Computed values

- diffusion of the Si vacancy along the Σ5 (210)[001] symmetric tilt grain boundary in fluorite NiSi2: DFT-PBEsol (remark: not checked against measurements) migration barrier (along [001]) 0.93 eV, migration barrier (along [1-20]) 0.93 eV, migration barrier in the easiest direction minus the bulk's -0.31 eV, migration barrier in the easiest direction minus the bulk's, plus the segregation energy -0.35 eV
- H2F3⁻-induced splitting of SiH2(GeH3)-GeH3 (SiGe model cluster) at its Si–Ge bond under aqueous conditions, extra explicit waters: 3, etchant: 1 M, mechanism: associative: B3LYP-D4/C-PCM (remark: this method missed its lab check; ωB97M-V's barriers for Ge and SiGe are far above those from measured etch rates) Gibbs energy rise at 25 °C (between the two points that set ωB97M-V's barrier) 105.1 kJ/mol